Q: What does r2SCAN meta-GGA give for CuGeTe in No. 31 (on the lattice of PdGeTe)?
A: The density of states within about 0.2 eV of the Fermi level is 0.486 states/eV per atom, the Drude plasma energy (mean over directions) is 4.905 eV and the resistivity times mean free path, ρλ (mean over directions) is 13.42 10⁻¹⁶ Ω m².

Q: What does WC give for Sc3GeS2 in P-3m1?
A: The density of states within about 0.2 eV of the Fermi level is 0.401 states/eV per atom.

Q: What does DFT-LDA give for 1T-TiTe₂ in No. 164?
A: The density of states within about 0.2 eV of the Fermi level is 0.513 states/eV per atom and the mean Fermi velocity is 3.945 10⁵ m/s.

Q: What does r2SCAN+SOC give for Ti₃Mo₃IrCu in No. 146?
A: The density of states within about 0.2 eV of the Fermi level is 0.728 states/eV per atom.

Q: What does vdW-DF2 give for Ti₃C in No. 167?
A: The density of states within about 0.2 eV of the Fermi level is 0.963 states/eV per atom.

Q: What does r2SCAN meta-GGA give for La₂ZnAl₃ in No. 166 (on the lattice of Sc2ZnAl3)?
A: The density of states within about 0.2 eV of the Fermi level is 0.368 states/eV per atom.

Task: estimate the GGA-PBEsol result for Mn₅Co in No. 189.
Answer: density of states within about 0.2 eV of the Fermi level 1.211 states/eV per atom, shear modulus (Hill average) 155.0 GPa, Young's modulus (Hill average) 399.0 GPa, elastic constant C11 511.4 GPa, elastic constant C12 245.8 GPa and elastic constant C13 173.3 GPa

Q: What does HSE06 hybrid DFT give for TaFeCoPb in No. 216?
A: The density of states within about 0.2 eV of the Fermi level is 0.582 states/eV per atom, the spin polarisation near the Fermi level is -67.29 %, the shear modulus (Hill average) is 67.22 GPa, the Young's modulus (Hill average) is 169.8 GPa, the elastic constant C11 is 181.1 GPa and the elastic constant C12 is 88.53 GPa.

Q: What does AM05 give for PdPtSi2 in Pmc21 (on the lattice of CoPtSi2)?
A: The density of states within about 0.2 eV of the Fermi level is 0.252 states/eV per atom.

Task: estimate the HSE06 hybrid DFT result for TiNb₂RuN₂ in No. 44 (on the lattice of TiMo2RuN2).
Answer: density of states within about 0.2 eV of the Fermi level 0.322 states/eV per atom

Task: estimate the r2SCAN meta-GGA result for hcp Rb in No. 194.
Answer: density of states within about 0.2 eV of the Fermi level 0.828 states/eV per atom, mean Fermi velocity 7.983 10⁵ m/s and energy relative to the bcc structure 4.06 meV/atom

Task: estimate the HSE06 hybrid DFT result for TaTi₂CN₂ in No. 8.
Answer: density of states within about 0.2 eV of the Fermi level 0.305 states/eV per atom, spin polarisation near the Fermi level 30.21 % and largest spin moment on one atom 0.597 μB